DFT results

## monoclinic ZnBe$_3$SeTe$_3$ [Pm], +2% biaxial strain parallel to (100)
HSE06 hybrid DFT results
computed direct band gap: 2.312 eV
E$_{strain}$: 7.485 meV/atom
average of the two in-plane principal stresses (tension taken as positive): 2.568 GPa

## monoclinic InCaO$_2$Br [C2/m]
r2SCAN meta-GGA results
cell volume per atom: 19 Å³/atom

## tetragonal TlHI$_2$ [I4/mcm]
TPSS results
cell volume per atom: 35 Å³/atom

## triclinic AlTlCu$_2$Se$_2$S$_2$ [P1]
HSE06 hybrid DFT results
cell volume per atom: 22 Å³/atom

## InGa3NP2As [Pmm2], +1.5% biaxial strain in the (001) plane
r2SCAN meta-GGA results
E$_{strain}$: 3.708 meV/atom
average of the two in-plane principal stresses (tension taken as positive): 1.996 GPa

## monoclinic HgSnSrO$_2$Br$_2$ [Cm]
DFT (PBEsol) results
remark: doubtful
hole effective mass (harmonic mean over directions): 1.491 mₑ

## monoclinic TaInSe$_4$ [P2/c], ε_[100] = -1%, uniaxial
mBEEF results
near-Fermi-level density of states (DOS, window half-width ≈ 0.4 eV): 0.140 states/eV per atom

## rhombohedral TlKI$_2$ [R3m], ε_[11-20] = +4.5%, uniaxial
r2SCAN meta-GGA results
E$_{strain}$: 2.660 meV/atom
stress along the uniaxial loading direction (positive for tension): 0.424 GPa